BaSr3F4I4 (space group I4mm) was studied in GGA-PBE, where its mean electron effective mass equals 0.35 electron masses.
Within GGA-PBE, Si2CGe (space group P3m1) is found to have a lattice constant a of 3.531 Å and a lattice constant c of 5.964 Å.